Task: estimate the RPBE//rev-vdW-DF2 result for adsorbed Al(CH₃)₂Cl on Al₃Sc(111) (mixed Al/Sc termination, Al precoverage 16.4 nm⁻²) (slab cell with a surface area of 1.16 nm²) (remark: the same calculation in rev-vdW-DF2 missed its lab check on clean surfaces; the surface itself rearranges; an adsorbed state may be short-lived).
Answer: adsorption energy (negative if bound) -0.81 eV

Task: estimate the HSE06 ΔSCF on r2SCAN geometries result for the La(Hf)–C(O) center in monoclinic hafnium dioxide (charge -1, on the O site with 4 Hf at 2.14 to 2.25 Å, atom: C with 1 O at 1.58 Å, 3 Hf at 2.09 to 2.34 Å and 1 La at 2.45 Å, part of the defect) (remark: such values missed their lab check).
Answer: core-level C 1s binding-energy shift (relative to interstitial C at charge +4) -9.76 eV

Task: estimate the r2SCAN+rVV10 result for the short-circuited Ru(0001)/Pca2_1-Hf₀.₅Zr₀.₅O₂(111)/Ru(0001) heterostructure (6 cation planes thick, ordered alloy, hcp Ru strained to fit the film, single domain, polarization counted from cubic fluorite, with Ga in place of all the outermost cations and 1/2 O removed for each outermost cation at its top interface, polarized away from the top interface, at the interface that the polarization points away from) (remark: not checked against measurements; the film reconstructed here).
Answer: distance from the film's outermost cations to the electrode's first plane 2.74 Å, buckling of the electrode's first plane 0.12 Å, Bader charge of the nearer half of the electrode 3.27 e/nm², mean Bader charge of the film's outermost O -1.04 e and greatest height of the film's O beyond its outermost cations 1.70 Å

Task: estimate the TASK on r2SCAN geometries result for diamond (Fd-3m) with Sb_C defects at a concentration of 5.5×10²¹ cm⁻³ (site fraction 3.12%) (periodic dopants in charge state q = 0, undoped lattice parameters from r2SCAN, w/o SOC) (remark: not checked against measurements).
Answer: calculated band gap of the undoped host 4.302 eV

Q: What does r2SCAN+rVV10 give for a W atom (in F4W; bonded to 4 F, and to Al of the surface) of the adsorbed product of the step WF5* → WF4* + F* (earlier: WF6 dissociates at its bond to F) on clean Al(111) surface (at a coverage of 0.91/nm²) (remark: not fully relaxed in its magnetic state; may be in another magnetic state; the product may have lower forms)?
A: The shortest bond length W-F is 1.87 Å, the longest bond length W-F is 2.08 Å, the bond length W-Al (to the surface) is 2.47 Å and the height above the adsorbate-free surface's top heavy atom is 2.1 Å.

Task: estimate the DD-PBE0 on HSE06 geometries result for Zr on Al's site next to a vacancy of Al in wurtzite AlN (P63mc) (charge -1, spin 1/2, about C1 symmetry, nucleus: Zr with 5 N at 1.93 to 2.52 Å, part of the defect, 4.27 Å from the atom with the most spin) (remark: the sign means little, as η is near 1).
Answer: quadrupole coupling eQVzz/h of ⁹¹Zr -40.1 MHz

Task: estimate the r2SCAN+rVV10 result for the reaction Ge-Ge + H2S → Ge-SH + H-Ge of one molecule with one Ge-Ge bond in amorphous phase of GeSe (at one 2.6 Å bond picked for a low transition state, with the attacked Ge bonded to 2 Se and 1 Ge, and the leaving Ge to 2 Se and 2 Ge at angles of 103°, 110° and 127° to the bond, with the molecule beside it, before it reacts) (remark: a learned potential made the glass).
Answer: Bader charge of the attacked Ge 0.67 e, Bader charge of the leaving Ge 0.53 e, Bader charge of the molecule's S 0.00 e and Bader charge of the transferred H -0.02 e

Task: estimate the DFT (PBEsol) result for the band of the Hf-Cl stretch of Cl bonded to Hf (the higher in wavenumber of 2 such; one mode per cell) at the reacting site after the step Ge-O-H* + HfCl4 → Ge-O-HfCl3* + HCl (earlier: GeCl4 binds at O-H and loses Cl as HCl, then H2O replaces the grafted group's Cl with OH, releasing HCl (three times)) on SiO₂(101) (α-cristobalite, 4.9 single silanols/nm²) (1.6 nm² per periodic cell) (remark: the product may have lower forms).
Answer: mean length of the stretching bonds 2.300 Å

Task: estimate the r2SCAN meta-GGA result for a free-standing wire, 1.09 nm across and running along [0001], of Al3 Cu2 (P-3m1, No. 164) (longitudinal transport at 300 K, one 32-atom Al₁₉Cu₁₃ unit per period) (remark: not checked against measurements).
Answer: ballistic conductance 5.24 G₀, ballistic conductance per cross-sectional area 0.437 ×10¹⁵ S/m², ratio to the bulk's ballistic conductance per area 0.821 and ratio to the bulk's conductivity (at the same constant relaxation time) 0.553

Task: estimate the DD-PBE0 on HSE06 geometries result for the F(O)–B(Si) center in hafnium(IV) silicate (HfSiO₄) (I4₁/amd, No. 141) (charge state -1, total spin 1/2, point group approx. Cs) (remark: this charge is never the stable one).
Answer: net spin on all the B atoms 0.41 electrons, net spin on all the F atoms 0.00 electrons, net spin on all the Hf atoms 0.10 electrons, net spin on all the O atoms 0.33 electrons and net spin on all the Si atoms 0.16 electrons

Q: What does r2SCAN with semicore states give for an O atom (bonded to 3 In at 2.05 to 2.16 Å) in amorphous In-Ga-Zn oxide (In:Ga:Zn = 5:1:6) (defect-free, quenched sample 5) (remark: such values missed their lab check; a learned potential made the glass)?
A: The quadrupole coupling C_Q of ¹⁷O is 5.61 MHz.

Q: What does r2SCAN+rVV10 give for the reaction Si-O + NH3 → Si-NH2 + H-O of one molecule with one Si-O bond in amorphous phase of Hf₂Si₂O₅N₂ (one 1.61 Å Si–O bond chosen for a low transition state, attacked Si bonded to 3 O and 1 N, leaving O bonded to 1 Si and 1 Hf at 166° to the bond) (remark: not checked against measurements; a learned potential made the glass; other bonds change too; the search is unsure in glasses with a metal)?
A: The energy of the molecule beside the bond before it reacts (relative to the free gas and the empty glass) is -0.70 eV.

Q: What does r2SCAN with a full core hole give for an O atom (neighbours Ga at 1.84 Å (which has 4 O), In at 2.03 Å (5 O), Zn at 2.07 Å (5 O)) in a-In–Ga–Zn–O with cation ratio In:Ga:Zn = 1:4:1 (quenched sample no. 1, free of defects, convolved with a 1 eV broadening function, energies calibrated on the observed peak of ZnO) (remark: such values missed their lab check; a learned potential made the glass)?
A: The onset of the O K-edge absorption (where the cross-section reaches 0.25 Mb) is 532.15 eV, the centroid of the O K-edge absorption (over 528 to 548 eV) is 538.75 eV, the peak energy of the O K-edge absorption (1st of 3 peaks) is 533.9 eV, the peak energy of the O K-edge absorption (2nd of 3 peaks) is 536.4 eV and the peak energy of the O K-edge absorption (3rd of 3 peaks) is 538.5 eV.

Q: What does transition-state theory on rev-vdW-DF2//r2SCAN+rVV10 give for the reaction SiHMe3 → SiMe3* + H* (dissociative adsorption) on clean Cu(111) (in-plane supercell area 0.88 nm²) (remark: r2SCAN+rVV10 missed its lab check on barriers)?
A: The log10 of the rate of crossing the barrier in s⁻¹ (from the gas at 1 Torr, per free site, 100 °C) is 4.6, the log10 of the rate of crossing the barrier in s⁻¹ (from the gas at 1 Torr, per free site, 200 °C) is 3.9, the log10 of the rate of crossing the barrier in s⁻¹ (from the gas at 1 Torr, per free site, 300 °C) is 3.4, the log10 of the rate of crossing the barrier in s⁻¹ (from the gas at 1 Torr, per free site, 400 °C) is 3.2, the log10 of the rate constant of crossing the barrier in s⁻¹ (from the adsorbed state, 100 °C) is 8.7 and the log10 of the rate constant of crossing the barrier in s⁻¹ (from the adsorbed state, 200 °C) is 9.3.

Task: estimate the r2SCAN meta-GGA result for a Ga atom (bonded to 5 O; 3.96 Å from the defect) at an O vacancy holding two H (charge 0; as two H on metals; the missing O was bonded to 2 In and 2 Ga; nearest metals In at 1.9 Å, Ga at 2.1 Å, In at 2.1 Å, Ga at 2.9 Å and Ga at 3.4 Å) in amorphous InGaO_x (In/Ga = 2/1) (remark: such values missed their lab check; a learned potential made the glass; includes a lasting rearrangement of the glass).
Answer: quadrupole coupling C_Q of ⁷¹Ga -12.3 MHz and field-gradient asymmetry η 0.32

Task: estimate the r2SCAN meta-GGA result for the Si(Ga)–Mn(Ga) center in wurtzite gallium mononitride (charge +1, Cs symmetry, atom: the defect's Si, with 4 N as neighbours).
Answer: single-atom (Einstein) wavenumber (stiffest axis, with all other atoms held) 549 cm-1, single-atom (Einstein) wavenumber (middle axis, with all other atoms held) 542 cm-1 and single-atom (Einstein) wavenumber (softest axis, with all other atoms held) 531 cm-1

Task: estimate the HSE06 hybrid DFT result for F on O's site next to Ga on Hf's site in HfZrO4 (Pc) (polar orthorhombic phase, Hf and Zr in alternate (001) planes, charge +1, spin 1/2, on the O site with 2 Hf and 1 Zr at a mean 2.11 Å, about C1 symmetry, nucleus: Zr with 7 O at 2.02 to 2.37 Å, 2.37 Å from the atom with the most spin) (remark: a lower, rearranged state exists; the isotropic part is numerically unsure by about 3 MHz; the isotropic part lacks core polarization).
Answer: isotropic ⁹¹Zr hyperfine coupling a 8.39 MHz

Task: estimate the HSE06 on r2SCAN geometries result for an O atom (bonded to 3 In and 1 Zn; to 3 In without the defect; 3.60 Å from the defect) at an O vacancy (charge +2; the missing O was bonded to 3 In; nearest metals In at 1.9 Å, In at 2.1 Å, In at 3.0 Å, In at 3.6 Å and In at 3.7 Å) in amorphous InZnO_x (In/Zn = 5/1) (remark: such values missed their lab check; a learned potential made the glass; includes a lasting rearrangement of the glass).
Answer: quadrupole coupling C_Q of ¹⁷O 5.86 MHz

Task: estimate the r2SCAN+rVV10 result for a perovskite-type SrTiO₃/CaTiO₃ superlattice with (110) interfaces (3 and 1 cation planes in turn, stress-free, space group Pnc2) (remark: not checked against measurements).
Answer: largest displacement of O from its ideal site 0.33 Å

Task: estimate the HSE06 hybrid DFT result for an O vacancy with added N near the interface of amorphous ZrO2 on amorphous Al2O3 (0.1 Å into the amorphous Al2O3 from interface 1) (remark: one site in one model; includes a wider rearrangement of the stack; this method missed its lab check).
Answer: transition level above valence band of amorphous ZrO2 (+1/-1) 2.49 eV

Task: estimate the HSE06 hybrid DFT result for a Mnᵢ center in cubic yttrium(III) oxide (Ia-3, No. 206) (in the lowest-energy configuration along its migration path) (remark: a rival form or path lies close; not checked against measurements).
Answer: relaxation volume (charge +2, Fermi level at the valence band top) 12.3 Å³ and relaxation volume (charge +2, Fermi level at the conduction band bottom) 21.6 Å³

Q: What does harmonic transition-state theory on optB88-vdW//rev-vdW-DF2 give for the reaction CH3NH* → CH3N* + H* on Al/Cu-terminated θ-CuAl2(101) (remark: the same calculation in rev-vdW-DF2 missed its lab check on barriers)?
A: The log10 of the forward rate constant in s⁻¹ (200 °C) is 1.1, the log10 of the forward rate constant in s⁻¹ (300 °C) is 3.2, the log10 of the forward rate constant in s⁻¹ (400 °C) is 4.7 and the log10 of the backward rate constant in s⁻¹ (300 °C, per site at unit coverages) is 1.9.

Task: estimate the HSE06 hybrid DFT result for a Rhᵢ center in β-trisilicon tetranitride (charge +1, spin 1, about S6 symmetry, nucleus: N with 3 Si at 1.76 Å and 1 Rh at 2.46 Å, 2.46 Å from the atom with the most spin, mean of 6 alike).
Answer: principal ¹⁴N hyperfine value (smallest in size) 5.19 MHz, principal ¹⁴N hyperfine value (middle in size) 5.21 MHz, principal ¹⁴N hyperfine value (largest in size) 10.7 MHz and core-polarization part of the isotropic ¹⁴N hyperfine coupling -1.46 MHz

Task: estimate the LAK on r2SCAN geometries result for an In atom (with a share of the trapped electrons; neighbours O at 2.09, 2.22, 2.30 and 2.34 Å; nearest metal In at 2.80 Å; 4.23 Å from the defect) at interstitial H (charge -1; as a hydroxyl; nearest metals In at 2.5 Å, In at 2.5 Å, In at 2.6 Å, In at 2.8 Å and Ga at 3.0 Å) in amorphous In-Ga oxide (In:Ga = 1:1) (remark: such values missed their lab check, which had only other elements; a learned potential made the glass; metals trap two of the electrons, and in HSE06 such forms are almost never as stable as charge +1; includes a lasting rearrangement of the glass).
Answer: quadrupole coupling C_Q of ¹¹⁵In -243 MHz and field-gradient asymmetry η 0.59

Task: estimate the r2SCAN ΔSCF on r2SCAN+rVV10 geometries result for a C atom (in CO; bonded to O, and to Ir of the surface) of reacted Co(CO)3(NO) (split into C2CoNO3 (on Ir) and CO (on Ir)) on clean Ir(111) surface (at a coverage of 0.98/nm²) (remark: not checked against measurements; other products may be lower).
Answer: core-level C 1s binding-energy shift (relative to C bonded to O and Co in gaseous Co(CO)3(NO), after adding the adsorbate-free surface's work function) -2.16 eV, initial-state part of the C 1s shift (relative to C bonded to O and Co in gaseous Co(CO)3(NO), after adding the adsorbate-free surface's work function) 0.63 eV and final-state (screening) part of the C 1s shift (relative to C bonded to O and Co in gaseous Co(CO)3(NO), after adding the adsorbate-free surface's work function) -2.79 eV

Q: What does HSE06 hybrid DFT give for the Ti(Zr)–Si(Zr) center in monoclinic zirconium oxide (P2₁/c, No. 14) (charge -1, spin 1/2, about C1 symmetry, nucleus: Zr with 7 O at 2.06 to 2.29 Å, 3.34 Å from the atom with the most spin) (remark: hardly checked against measurements for such a metal; the isotropic part is numerically unsure by about 3 MHz; the isotropic part lacks core polarization)?
A: The isotropic ⁹¹Zr hyperfine coupling a is -6.16 MHz.

Q: What does HSE06 ΔSCF on r2SCAN geometries give for the v(Ge)–N(Ge) center in diamond-cubic germanium (Fd-3m, No. 227) (at the measured lattice, charge -1, atom: N with 3 Ge at 1.95 to 1.96 Å, part of the defect) (remark: such values missed their lab check; the ground state's spin is unsure; one k-point can split like atoms by about 0.3 eV)?
A: The core-level N 1s binding-energy shift (relative to N on Ge's site at charge -1) is 0.31 eV.

Q: What does ωB97M-V//ωB97X-D3(BJ) give for the gas-phase dissociation MgCp(OSiMe3)⁺ (rearranged) → Mg(OSiMe3) + Cp⁺ (remark: not checked against measurements)?
A: The dissociation energy at 0 K is 3.37 eV.

Task: estimate the r2SCAN meta-GGA result for a single He atom inserted into amorphous Ti₄₂Si₈N₅₀ (mean over cells, most stable site half filled in equilibrium with ideal He gas) (remark: not checked against measurements; a cell of the glass isn't fully settled; a most stable site has a host atom moved to another place, and a lower one may have been missed; a learned potential made the glass).
Answer: log10 of the gas pressure in bar (25 °C) 14.0, log10 of the gas pressure in bar (100 °C) 12.3 and log10 of the gas pressure in bar (400 °C) 9.2

Q: What does optB86b-vdW on r2SCAN geometries give for vacancy-mediated migration of tungsten in titanium trialuminide (TiAl₃) (I4/mmm, No. 139) (begun from W on an Al site and an Al vacancy, lowest pair configuration with W relocated to an Ti site) (remark: not checked against measurements; a lower, disordered structure isn't counted; an upper bound; activation energies built on it missed their lab check)?
A: The migration barrier (within the (001) plane) is 1.37 eV, the upper bound on the migration barrier (in all three dimensions) is 2.02 eV and the top of the highest hop in which the guest moves (above the lowest guest-vacancy pair) is 1.31 eV.

Task: estimate the rev-vdW-DF2 result for outward diffusion of P at the TiN(100) surface (1.4 phosphorus atoms per square nanometre, from its most stable site 2.15 to 4.3 Å down to its most stable site on the surface) (remark: not checked against measurements; metastable, as a structure with a displaced host atom lies over 1 eV lower; the saddle leads to a state with a displaced host atom; not the effective barrier, as the route passes a lower minimum that would trap the atom).
Answer: energy of the saddle point relative to the starting site (without zero-point energy) 0.46 eV

Q: What does r2SCAN meta-GGA give for an O atom (bonded to 2 In and 2 Zn; 3.20 Å from the defect) at interstitial H (charge -1; as a hydroxyl; nearest metals Zn at 2.5 Å, In at 2.6 Å, In at 2.6 Å, Ga at 2.6 Å and In at 2.9 Å) in a-In–Ga–Zn–O with cation ratio In:Ga:Zn = 3:1:1 (remark: such values missed their lab check; a learned potential made the glass; metals trap two of the electrons, and in HSE06 such forms are almost never as stable as charge +1; includes a lasting rearrangement of the glass)?
A: The quadrupole coupling C_Q of ¹⁷O is 2.67 MHz and the field-gradient asymmetry η is 0.52.